Calculations on W on Ga's site near the interface of amorphous Al2O3 on amorphous InGa3Zn2O8 (0.6 Å into the amorphous InGa3Zn2O8 from interface 1, at a site bonded to 4 O) with HSE06 (remark: one site in one model; shallow levels aren't counted; includes a wider rearrangement of the stack; a lower state of another sort isn't counted) yield a q for E_VBM ≤ E_F ≤ E_CBM in a-InGa3Zn2O8 of 3 e.